DFT results

With HISS, we obtain for Pd$_3$Se [Cmcm, orthorhombic] a density of states N(E) averaged over approximately E$_F$ ± 0.2 eV of 0.201 states/eV per atom.
Calculations on the (010) surface of In2Ga3As3Sb2 [Cm] (4.2 Å film) with PET-OMat-S (machine-learned potential) yield a surface energy σ of 0.4 J/m2.
With BEEF-vdW, we obtain for SrLa$_2$Cu$_6$ (10$\bar{1}$0) [P6/mmm, hexagonal] (d$_{slab}$ = 19.1 Å) (remark: doubtful: it includes the strain energy of another functional's geometry) a surface energy σ of 1.0 J/m2.
Calculations on a (100)-oriented film of YPd$_2$Ga (with a thickness of about 7 Å) with HISS yield a density of states N(E) averaged over approximately E$_F$ ± 0.2 eV of 0.516 states/eV per atom.
With HSE, we obtain for the (001) surface of HfTi2Sb [Cmcm] (7.8 Å film) an electron work function of 4.0 eV.
With PET-OMat-S (machine-learned potential), we obtain for a V$_\text{Sr}^{×}$ center in Sr$_2$RuRhGe$_2$ [P$\bar{4}$m2, tetragonal] (24-atom supercell, elemental reference states) (remark: doubtful: it relaxed to a cell whose proportions differ from the given one's by over 8%) a ΔE$_f$ of 1.8 eV.
With r²SCAN, we obtain for Co2Ni4CuPt3 [C2] a formation enthalpy of -0.1 eV/atom.
With GGA-PBEsol, we obtain for Zr$_2$Nb$_2$Fe$_4$AsP$_3$ [Pm, monoclinic] a calculated electronic band gap of 0.0 eV.